First-principles data

## orthorhombic lanthanum tungsten nitride [Cmcm]
r2SCAN results
electron effective mass m*: 1.03 mₑ

## monoclinic calcium metatantalate [C2/m]
vdW-DF2 results
electron effective mass m*: 1.33 mₑ

## cubic Cs₂SrMnBr₆ [Fm3̄m]
PBEsol results
remark: doubtful
electron effective mass m*: 1.85 mₑ

## monoclinic Tl₄I₃Cl [Cm]
r2SCAN+rVV10 results
electron effective mass m*: 0.38 mₑ

## trigonal Fe₃TiSi₂ [P3̄m1]
PBEsol results
remark: doubtful
electron effective mass m*: 1.70 mₑ

## Ba2HFI2 [P-4m2]
optB88-vdW results
electron effective mass m*: 0.77 mₑ

## cubic barium aluminum niobate [Fm3̄m]
LDA results
remark: doubtful
electron effective mass m*: 0.89 mₑ

## monoclinic TeSe₅ [C2]
PBEsol results
remark: doubtful: the gap is so narrow that the bands may be inverted
electron effective mass m*: 0.07 mₑ

## KLiMgSe2 [I-4m2]
MVS results
electron effective mass m*: 0.28 mₑ

## tetragonal Mg₅O₂Te₃ [I4̄m2]
HISS results
electron effective mass m*: 0.24 mₑ

## rhombohedral Sb₂S₂Se [R3̄m]
LDA results
electron effective mass m*: 0.18 mₑ

## tetragonal CaAc₂O₄ [I4/mmm]
N12 results
electron effective mass m*: 0.54 mₑ

## tetragonal NaAg₃Br₃I [P4/mmm]
SG4 results
electron effective mass m*: 0.19 mₑ

## monoclinic NaGaSe₂O₈ [C2/m]
HSE06 results
electron effective mass m*: 0.50 mₑ

## monoclinic KTlCu₂Br₂Cl₂ [C2]
LDA results
electron effective mass m*: 2.05 mₑ

## monoclinic PbCd₃Zn₂Se₆ [Cm]
r2SCAN+SOC results
electron effective mass m*: 0.29 mₑ